compound, space group, system, theory, result, experiment
RuMoNb₂, "Fm3̄m, no. 225", -, WC, DOS near E_F (about ±0.2 eV) 0.531 states/eV per atom; Fermi-surface average of v_F 3.595 10⁵ m/s, -
Zr₃S₃Se₂Te, "Cm, no. 8", -, rVV10, DOS near E_F (about ±0.2 eV) 0.125 states/eV per atom, -
HfRuNiAl, F-43m, -, r2SCAN+SOC, DOS near E_F (about ±0.2 eV) 0.625 states/eV per atom, -
BiAg₃S₄, "C2/m, no. 12", -, HSE, DOS near E_F (about ±0.2 eV) 0.274 states/eV per atom, -
AlZnNi₃La, "P2/m, no. 10", -, HSE12s+SOC, DOS near E_F (about ±0.2 eV) 0.493 states/eV per atom, -
VMoPtNi, Pmmm, -, HSEsol, DOS near E_F (about ±0.2 eV) 0.641 states/eV per atom; Fermi-surface average of v_F 3.797 10⁵ m/s, -
Mo₅Nb₃, "P4̄m2, no. 115", -, r2SCAN+SOC, DOS near E_F (about ±0.2 eV) 0.523 states/eV per atom, -
GaNi₂In, "P4/mmm, no. 123", -, WC, DOS near E_F (about ±0.2 eV) 0.440 states/eV per atom; Fermi-surface average of v_F 6.477 10⁵ m/s, -
PtLaO₄, "P1̄, no. 2", lattice fixed to that of LaNiO₄, GGA-PBEsol, DOS near E_F (about ±0.2 eV) 0.567 states/eV per atom, -
Cu₂PdSc₂, "I4/mmm, no. 139", -, BEEF-vdW, DOS near E_F (about ±0.2 eV) 0.499 states/eV per atom, -
Sn₂YZn, "I4/mmm, no. 139", -, r²SCAN, DOS near E_F (about ±0.2 eV) 0.366 states/eV per atom; Fermi-surface average of v_F 8.830 10⁵ m/s; unscreened plasma energy averaged over polarisation directions 5.892 eV; Drude ħω_p (ab-plane component) 6.210 eV; intraband plasma frequency ω_p (E ∥ c) 5.198 eV; ρ_0λ averaged over transport directions 13.90 10⁻¹⁶ Ω m², -
YCoSi, P4/nmm, -, revTPSS, DOS near E_F (about ±0.2 eV) 0.835 states/eV per atom; near-E_F spin polarization 8.83 %; largest atomic spin magnetic moment 0.062 μB, -
Sn₃S₃Se₂Te, "P3m1, no. 156", -, rVV10, DOS near E_F (about ±0.2 eV) 0.234 states/eV per atom; arithmetic mean of the Voigt and Reuss shear moduli 14.46 GPa; polycrystalline Young's modulus (Hill) 37.85 GPa; c11 81.28 GPa; c12 31.94 GPa; c13 18.95 GPa, -
W₅Mo₃, "I4̄m2, no. 119", lattice fixed to that of Nb₃W₅, BEEF-vdW, DOS near E_F (about ±0.2 eV) 0.541 states/eV per atom, -
L12 Pt₃Mn, -, -1% (111) biaxial strain, r²SCAN, DOS near E_F (about ±0.2 eV) 0.689 states/eV per atom; Fermi-surface average of v_F 4.823 10⁵ m/s; near-E_F spin polarization 21.46 %; largest atomic spin magnetic moment 4.109 μB; strain energy E_s 4.128 meV atom⁻¹; mean in-plane normal stress in the tension-positive convention -4.552 GPa, "unstrained Pt3Mn (Pm-3m): ordered moment = 3.72 μB (for Mn, Mn site, incompletely ordered alloy, polarized neutron diffraction)"
Sn₂AgTe₃, "Immm, no. 71", +1% [010] uniaxial strain, r2SCAN+rVV10, DOS near E_F (about ±0.2 eV) 0.370 states/eV per atom, -